Computed values

Compound, Space group, Method, Compression modulus [GPa]
triclinic LiMoS2, "P-1, triclinic", r2SCAN, 87
Y11Pd4Al9, Cmmm, r2SCAN, 74
orthorhombic Cu2SnTeS2, "Cmc21, orthorhombic", r2SCAN+rVV10, 68
tetragonal HfIn, "P4/mmm, tetragonal", r2SCAN+rVV10, 111
ZnGa2TeS3, P2/m, r2SCAN+rVV10, 40
rhombohedral TaVC2, "R-3m, rhombohedral", r2SCAN, 291
Li4In4Sn, I4/mmm, r2SCAN+rVV10, 39
AcAlO3, Pm-3m, r2SCAN, 203